DFT results

Crystal, Symmetry, System, Theory, Remark, Calculated band gap [eV], measured
Hf2Si, I4/mcm, +1.5% uniaxial strain along [100], PBEsol, -, 0.00, -
Ag₂Co₅Ir, "Amm2, #38", uniaxially strained by +0.5% along [001], HSE06, -, 0.00, -
BrOTi, "Pmmn, #59", -, r2SCAN, -, 0.00, band gap 1.65 eV (bulk)
Al₇Co₂NiRu₄, "C2/m, #12", -, HISS, -, 0.00, -
Al₅CuTi₄, "P4/mmm, #123", -, HSE06, -, 0.00, -
FeGaMo, "I4mm, #107", -, HSE06, doubtful, 0.00, -
MnP2, P6/mmm, -, HSE06, not the ground state, 0.00, -
Ba₃O₉Sc₄, "R3̄, #148", -, GW (G0W0 from PBEsol), -, 5.34, -